Calculated properties

Crystal; Symmetry; Case; Method; Remark; Result
clean Ru(0001); -; "N atom (bonded to 2 C and Zr, and to Ru of the surface; one of 3 alike) of intact adsorbed Zr(NEtMe)4, coverage = 0.63/nm2"; PBEsol ΔSCF on r²SCAN+rVV10 geometries; its lab check passed, but had no case like this; EB(N 1s) (EF = 0, calibrated to one experimental line) 398.68 eV
unpassivated Ge(111)-2×2 surface with germanium adatoms; -; "reaction PCl3(g) → PCl2* + Cl* (dissociative adsorption; PCl2 goes to the Ge adatom and Cl to the Ge rest atom) at an adatom and the nearest rest atom (bare Ge and bare Ge), surface cell area 1.66 nm²"; transition-state theory on RPBE//r²SCAN+rVV10; "r2SCAN+rVV10 missed its lab check on barriers; a barrierless path may exist"; "log₁₀ of the rate of crossing the barrier from the gas, per free site, in s⁻¹, at p = 1 Torr and T = 300 °C -5.7; log₁₀ of the rate of crossing the barrier from the gas, per free site, in s⁻¹, at p = 1 Torr and T = 400 °C -4.6; log₁₀ of the rate of crossing the barrier from the gas, per free site, in s⁻¹, at p = 1 Torr and T = 500 °C -3.8"
AbC AbC-stacked ZrSSe/PtSe2 heterobilayer with ZrSSe on top, ordered S-Zr-Se from the bottom; -; site letters run upward, cations lowercase and anions uppercase, layers constrained to equal in-plane lattice constants; rev-vdW-DF2 with spin-orbit coupling; not checked against measurements; calculated bandgap energy 0.28 eV
alpha-beryllium oxide; -; O vacancy defect next to interstitial H, charge +1, C3v symmetry, local vibrational mode: the highest of 2, 2-fold degenerate; PBEsol at r²SCAN's lattice; "the H fills the vacancy; may lie within the host's longitudinal optical band"; harmonic frequency ω 1117 1/cm
reaction Ti(CH3)2Cp2* → Ti(CH3)2(Cp)* + (Cp)* on Si/Ti-terminated Ti5Si3(0001); -; -; harmonic transition-state theory on rev-vdW-DF2; "this method missed its lab check on barriers; the program warned about an electronic state; the path may rise further; only an estimate, as no saddle converged"; "log10 k_fwd (s⁻¹) at 200 °C 8.4; log10 k_fwd (s⁻¹) at 300 °C 9.2; log10 k_fwd (s⁻¹) at 400 °C 9.7; lg(k_rev/s⁻¹) at 300 °C, site-normalised, unit coverages -13.6; log10 of the reactive sticking coefficient at 300 °C 0.0"
α-cristobalite SiO2(101) with 4.9 single silanols per nm²; -; "reaction O-SbI2* + H2O → O-SbI(OH)* + HI (co-reactant's ligand exchange; following O-H* + SbI3 → O-SbI2* + HI; the grafted Sb is bonded to one O of the surface), 1.63 nm² cell"; r²SCAN+rVV10; -; "transition-state Bader charge of the reacting Sb atom 1.73 e; transition-state Bader charge of the reacting I atom -0.33 e"
sapphire (aluminum oxide); -; Ga dopant on an Al site next to interstitial H, charge 0, spin 1/2, about C3 symmetry, nucleus: O with 3 Al at 1.85 to 1.95 Å, 1 Ga at 1.93 Å and 1 H at 2.07 Å, 2.07 Å from the atom with the most spin, mean of 3 alike; PBEsol on HSE06 geometries; this charge is never the stable one; "isotropic part of the ¹⁷O hyperfine tensor -40.3 MHz; uniaxial hyperfine constant b of the oxygen-17 nucleus (A∥ = a + 2b) -11.5 MHz; ¹⁷O CQ 2.47 MHz; net spin within the atom's Voronoi cell 0.066 electrons"
the reaction CH3NC(CH2)NCH2* → CH3NC(CH2)N* + CH2* on Al/Cu-terminated θ-CuAl2(101); -; -; r²SCAN+rVV10//rev-vdW-DF2; not checked against measurements; reaction energy E_rxn, non-interacting separate adsorbates -0.31 eV
hafnia; No. 29; Al dopant on a Hf site next to a Ta dopant on a Hf site, spin-1/2 center with charge -1 and roughly C1 symmetry; DFT-HSE06; the electron may be partly the host's own; "net unpaired spin on all aluminum atoms combined 0.00 electrons; net unpaired spin on all hafnium atoms combined 0.06 electrons; net unpaired spin on all oxygen atoms combined 0.23 electrons; net unpaired spin on all tantalum atoms combined 0.71 electrons"
4H-SiC; P63mc; Si on C's site next to interstitial O, in its lowest form at each charge; DFT-HSE06; not checked against measurements; "hydrostatic strain-induced shift in formation energy for charge state q = -2 at ΔV/V = -1.5%, with EF at the valence band maximum 533 meV; hydrostatic strain-induced shift in formation energy for charge state q = -2 at ΔV/V = +1.5%, with EF at the valence band maximum -523 meV; change in defect formation energy at -2% biaxial strain in the (001) plane for charge state -2, with the Fermi level at the VBM 978 meV; change in defect formation energy at +2% biaxial strain in the (001) plane for charge state -2, with the Fermi level at the VBM -1360 meV; ΔE_form (-1% strain, uniaxial stress ∥ [100], q = -2, EF at VBM, most stable orientation) 87 meV; ΔE_form (+1% strain, uniaxial stress ∥ [100], q = -2, EF at VBM, most stable orientation) -308 meV"
wurtzite gallium nitride; -; K dopant on a Ga site, charge +1, spin 3/2, about Cs symmetry, nucleus: N with 4 Ga at 1.94 to 1.95 Å, 2.87 Å from the atom with the most spin, mean of 3 alike; PBEsol on HSE06 geometries; "a state with opposed spins is lower; the ground state is unsure"; "isotropic part of the nitrogen-14 hyperfine tensor 1.07 MHz; axial part b of the ¹⁴N hyperfine interaction (A∥ = a_iso + 2b) 0.99 MHz; ¹⁴N nuclear quadrupole coupling constant 0.24 MHz; net spin within the atom's Voronoi cell 0.057 electrons"
the reaction HI* → H* + I* on Si-terminated tetragonal MoSi2(112) precovered with 6.5 I per nm²; -; 1.24 nm² cell; rev-vdW-DF2; "not checked against measurements; the surface itself rearranges; the layer rearranges into a lower form than its reference; the layer rearranges into a higher form than its reference, and a lower one may exist; the layer has a lower arrangement that the search missed"; reaction energy E_rxn, non-interacting separate adsorbates -0.49 eV
In2O3 (cubic, Ia-3) with a substitutional Y content of 4.8×10²⁰/cm³ (1.56% of In lattice sites); -; r2SCAN cell dimensions of the dopant-free crystal, periodic neutral dopants on 6-coordinate sites with O ligands, local point group 2, spin-orbit effects excluded; LAK on r²SCAN geometries; "the same calculation in HSE06 missed its lab check; another form is close in energy, and other methods may prefer it"; calculated doping-induced band gap change between the host-like band edges 0.055 eV
trimolybdenum silicide; No. 223; Mn dopant on a Si site; RPBE on r²SCAN geometries; not checked against measurements; Mn impurity formation energy, referenced to bulk Mn and bulk Si 1.40 eV
pristine TiN(100) surface; -; reaction H2O → OH* + H* (dissociative adsorption), surface cell area 1.16 nm²; transition-state theory on rev-vdW-DF2//r²SCAN+rVV10; "r2SCAN+rVV10 missed its lab check on barriers; its electronic state is in doubt"; log10[k(400 °C)/s⁻¹], starting from the adsorbed state 9.9
Re_6/β-Si3N4(10-10) with surface NH2 and NH densities of 4.5 and 4.5 nm⁻², respectively; -; most stable structure located, not reacted with the substrate; HSE06+D3(BJ)//r²SCAN+rVV10; "the same calculation in r2SCAN+rVV10 missed its lab check; may include a change of the surface itself"; "Eb/n relative to isolated adatoms (positive = attractive) 3.73 eV; average binding energy per atom of the supported cluster, free-atom reference (positive = bound) 4.48 eV"